First-principles data

crystal, symmetry, functional, calculated E_gap (HOMO-LUMO) [eV]
ordered InP0.6Sb0.4, #5, AM05, 0.137